Formula  Symmetry  Case  Theory  Remark  Electron band mass [m_e]
Ti2LuRbO6  Amm2  -  PBEsol  -  2.77
WBiLiO6  Imma  -  r²SCAN  -  0.76
Ti3SrBa2O9  Pmm2  +4.5% shear deformation between [100] and [001]  PBE  doubtful: the cells may differ in a second way, such as a distortion that only some of them made, so their differences needn't come from the stated change  0.77
luzonite AlGa3As4  P-43m  (001) plane strained biaxially by +2.4%, remaining dimensions unchanged  r²SCAN  -  0.06
3R-tungsten(IV) sulfide  -  -0.75% (0001) biaxial strain  r2SCAN+D3(BJ)  -  0.53
Ga3AlSc2N6  P2/m  -  LDA  -  0.24
spinel cadmium aluminum oxide  -  -  PBEsol+D3(BJ)  -  0.30
Zn5Mg3Se2Te6  R3m  -  LDA  -  0.16
AlBN2  Amm2  at p = 0.5 GPa  LDA  -  0.46
beta-caesium chloride  -  -  LAK  -  0.42
BiAs5Se2Te7  -  atomically thin sheet  PBEsol  -  0.09
SnSi5  Imm2  -  LDA  doubtful: the gap is so narrow that the bands may be inverted  0.26
ZnCd2Se2Te  P3m1  -  PBEsol  -  0.06
WMoTe4  -  sheet, -0.8% biaxial strain in its plane  RPBE  -  0.43
In6Se5S  -  atomically thin sheet, uniaxial Δa/a_0 = +2% at fixed transverse dimensions, with a the shortest lattice vector  r²SCAN  -  0.20
ZnCdSiO4  Imma  -  PBE+D3(BJ)  -  0.25